Simulation summary

r2SCAN+rVV10 shifted to the HSE06 gap gives CuCa₂Rb₃Cl₉ in No. 12 a refractive index along the b axis at 589 nm of 1.68, a n(589 nm) at 36° from the a axis of 1.68 and a refractive index n for 589 nm light polarised at 39° to the c axis of 1.71.

r2SCAN gives Au₁₅Sr₂Sb₂ in No. 166 a partial DOS of Sr 4d states at EF per eV and Sr atom of 0.31, a partial DOS of Au 5d states at EF per eV and Au atom of 0.089, a partial DOS of Sb 5s states at EF per eV and Sb atom of 0.049 and a partial DOS of Sb 5p states at EF per eV and Sb atom of 0.55.